DFT results

amorphous InGaZnO₄ quenched at 3 K/ps, O atom (bonded to 1 In, 2 Ga and 1 Zn at 1.87 to 2.30 Å), defect-free, quenched sample 2 by r2SCAN with semicore states (remark: such values missed their lab check; a learned potential made the glass) → quadrupole coupling C_Q of ¹⁷O -3.91 MHz